crystal; symmetry; system; expt.; theory; conduction band minimum below the vacuum level [eV]
InGaAlAs3; P3m1; (11-20) face, t_film = 6.2 Å; -; DFT (LDA); 5.01
SiO2 (silica); Pna2_1; (0 1 0) face, t_film = 10.7 Å; SiO2 (amorphous): electron affinity 0.9 eV (300 K, approximate); DFT-PBE; 4.38
Y2ScGaN4; R3m; (11-20) face, t_film = 4.9 Å; -; r2SCAN+rVV10; 2.79
InGaPSb; R3m; (11-20) face, t_film = 8.6 Å; -; DFT-PBE; 3.95